Computed values

| formula | system | theory | remark | E<sub>seg</sub> at the most stable site (reference: most stable site in bulk W, negative = bound) [eV] |
|---|---|---|---|---|
| Ni at the Σ9 (114)[1-10] symmetric tilt grain boundary in bcc W | 1.17 solute atoms per nm² | r²SCAN | this method missed its lab check | -1.69 |